DFT results

Task: estimate the PET-MAD-S 1.6 (machine-learned potential) result for InAlAsSb (Pmn2₁, #31).
Answer: enthalpy of formation -0.34 eV/atom

Q: What does PBEsol give for VW (P4/nmm, #129)?
A: The enthalpy of formation is -0.07 eV/atom.

Task: estimate the PBEsol result for W₈Ru (I4/mmm, #139).
Answer: enthalpy of formation 0.09 eV/atom

Task: estimate the PBEsol result for AuSnBi₂ (Pmmn, #59).
Answer: enthalpy of formation -0.01 eV/atom

Task: estimate the rev-vdW-DF2 result for a two-dimensional (2D) nanosheet of W₂S₃Te (P2/m, #10) (thickness 1 layer).
Answer: enthalpy of formation -0.67 eV/atom

Task: estimate the r2SCAN+SOC result for Pd₃AuIn (Cmcm, #63) (remark: doubtful: it includes the strain energy of another functional's geometry).
Answer: enthalpy of formation -0.34 eV/atom

Q: What does r2SCAN give for scheelite-type BaMoO4 (I41/a)?
A: The enthalpy of formation is -2.80 eV/atom.
Experiment gives it a formation enthalpy of -1538 kJ/mol (tetragonal).

Task: estimate the rev-vdW-DF2 result for a two-dimensional (2D) nanosheet of In₂Ga₂SSe₃ (Pm, #6) (thickness 1 layer).
Answer: enthalpy of formation -0.49 eV/atom

Q: What does vdW-DF-C09 give for Ti6Al2O (P-3m1) (remark: doubtful: it includes the strain energy of another functional's geometry)?
A: The enthalpy of formation is -0.93 eV/atom.

Task: estimate the SCAN result for K₂CdGeS₄ (I-42m, #121) (remark: doubtful: it includes the strain energy of another functional's geometry).
Answer: enthalpy of formation -1.04 eV/atom

Q: What does HSE06 give for Sr₂ScO₃Cl (P4/nmm, #129)?
A: The enthalpy of formation is -3.17 eV/atom.

Q: What does r2SCAN give for Mg2Pb3S3Se2 (R3m)?
A: The enthalpy of formation is -0.99 eV/atom.